formula & space group & system & functional & remark & result \\
\hline
TiGe₂O₆ & C2 & +3% strain applied along the [001] axis & GLLB-SC & doubtful & hole mass (harmonic mean over directions) 5.840 m_e \\
InS (indium sulfide) & - & 2D form, biaxial strain ε∥ = +6% & r2SCAN & - & calculated smallest direct gap 1.462 eV \\
isoferroplatinum (Pt₃Fe) & - & - & PBE & not the ground state & elastic Debye temperature 287.9 K \\
TaReAl10 & P312 & - & PBEsol & - & density 5.748 g/cm³; mean distance to the nearest neighbour 2.730 Å; lattice constant a 4.901 Å; lattice constant c 8.846 Å; mean distance from the Re site to its 12 nearest neighbours 2.770 Å \\
Hf3S4Se2 & P-3m1 & P-3m1 order with 33% unlike pairs & GLLB-SC & - & calculated band gap 1.27 eV \\
CsTlBr₃ (cesium thallium bromide) & Fm-3m & - & LDA & - & formation energy -1.36 eV/atom \\
KAlF₄ (potassium aluminum fluoride) & I-4m2 & - & PET-MAD-S 1.6 (machine-learned potential) & - & formation energy -3.53 eV/atom \\
delafossite PdCoO2 & R-3m & - & revPBE & - & mean Fermi velocity 4.894 10⁵ m/s \\